{"compound": "In2AlP3", "space_group": "I-4m2", "method": "r2SCAN", "compression modulus [GPa]": 75}
{"compound": "Mn3CoRh2As3", "space_group": "Amm2", "method": "r2SCAN", "compression modulus [GPa]": 124}
{"compound": "Y₂Fe₂Cl (yttrium iron chloride)", "space_group": "P6₃/mmc, hexagonal", "method": "r2SCAN", "compression modulus [GPa]": 65}
{"compound": "MgMnTe₄ (magnesium manganese telluride)", "space_group": "P2₁/c, monoclinic", "method": "r2SCAN", "compression modulus [GPa]": 42}
{"compound": "Fe₃₈O₃₉ (iron oxide)", "space_group": "P-1, triclinic", "method": "r2SCAN+U", "compression modulus [GPa]": 171}
{"compound": "Mn-Co-Ga compound MnCo₄Ga₅", "space_group": "P4/mmm, tetragonal", "method": "r2SCAN", "compression modulus [GPa]": 153}
{"compound": "Nb14S5", "space_group": "Pnma", "method": "r2SCAN", "compression modulus [GPa]": 196}
{"compound": "ZnIn₂SiN₄", "space_group": "I-42m, tetragonal", "method": "r2SCAN", "compression modulus [GPa]": 169}